Calculated properties

When one impact of a neutral 25 eV Cl atom on Si(100)-(2×1), with one Cl on each dimer atom (incident along the normal, on a line that passes 1.91 Å from Si 1.2 Å below the top and 0.14 Å from Si 2.5 Å below the top, slab at 0 K) is calculated with r2SCAN molecular dynamics (remark: one trajectory, not a mean), the r_min(projectile–Cl) over the trajectory is 2.60 angstrom, the r_min(projectile–Si) over the trajectory is 1.49 angstrom, the maximum Si recoil energy in the slab is 18.21 eV and the maximum Cl recoil energy in the slab is 0.10 eV.